- Ta2Si (ditantalum silicide) [I4/mcm], -1.2% (110) biaxial strain: WC density of electronic states g(E) within roughly 0.2 eV on either side of the Fermi level 0.550 states/eV per atom
- PbGe7 [P-4m2]: r2SCAN meta-GGA density of electronic states g(E) within roughly 0.2 eV on either side of the Fermi level 0.041 states/eV per atom
- W2Nb2C3 [R3m]: HSE06 hybrid DFT density of electronic states g(E) within roughly 0.2 eV on either side of the Fermi level 0.342 states/eV per atom
- ZnAu2Sr2Si5 [Amm2], +1% axial strain in the [100] direction: r2SCAN meta-GGA density of electronic states g(E) within roughly 0.2 eV on either side of the Fermi level 0.346 states/eV per atom, strain energy per atom 0.364 meV per atom, longitudinal stress in uniaxial tension (+) or compression (−) 0.707 GPa
- MnCr2Ta [F-43m], +2.4% (111) biaxial strain: DFT-LDA density of electronic states g(E) within roughly 0.2 eV on either side of the Fermi level 0.724 states/eV per atom, mean Fermi speed 2.267 10⁵ m/s
- InAu3 [I4/mmm]: r2SCAN+SOC density of electronic states g(E) within roughly 0.2 eV on either side of the Fermi level 0.295 states/eV per atom
- Cr2TaN [Cmmm]: HSE06 hybrid DFT density of electronic states g(E) within roughly 0.2 eV on either side of the Fermi level 0.489 states/eV per atom, mean Fermi speed 4.556 10⁵ m/s
- TaSi2 [Fddd], +2.25% shear strain between [100] and [001]: optB88-vdW density of electronic states g(E) within roughly 0.2 eV on either side of the Fermi level 0.271 states/eV per atom